- an N vacancy near the interface of SiO2 on Si3N4, 0.7 Å into the amorphous Si3N4 from interface 1, at a site bonded to 3 Si: hybrid DFT (HSE06) (remark: one site in one model; the defect moves or rebonds away from this site) net spin moment of the cell at charge +1 0.00 μ_B, R_min(Si-Si) across the vacancy (charge +1) 3.04 angstrom
- amorphous SiOₓ with x = 1.75 (modelled as Si40O70), reaction Si-Si + H2O → Si-OH + H-Si of one molecule with one Si-Si bond, mean over 3 typical bonds: rev-vdW-DF2 on r2SCAN+rVV10 geometries (remark: barely checked against measurements; the glass is a bond-switching model; probably about 0.2 eV too low, to judge by coupled cluster on molecules; many such bonds gave no path) TS energy (relative to the isolated molecule and bare glass) 1.72 eV, reaction barrier measured from the molecule's most stable state beside the bond 1.92 eV
- Pd5InAs (#123), at the r2SCAN equilibrium geometry: DFT (r2SCAN) Sharvin conductance per unit area through the (001) plane 0.266 ×10¹⁵ S/m², Sharvin conductance per unit area through the (100) plane 0.205 ×10¹⁵ S/m², Sharvin conductance per unit area through the (110) plane 0.217 ×10¹⁵ S/m², Sharvin conductance per unit area through the (101) plane 0.225 ×10¹⁵ S/m², Sharvin conductance per unit area through the (111) plane 0.221 ×10¹⁵ S/m²
- atomic Cl on Si-terminated PtSi(011) (axes b < a < c): RPBE//rev-vdW-DF2 (remark: the same calculation in rev-vdW-DF2 missed its lab check on binding energies) Gibbs adsorption energy within the harmonic approximation at 200 °C and 10 Pa -2.50 eV, Gibbs adsorption energy within the harmonic approximation at 300 °C and 10 Pa -2.30 eV, Gibbs adsorption energy within the harmonic approximation at 400 °C and 10 Pa -2.09 eV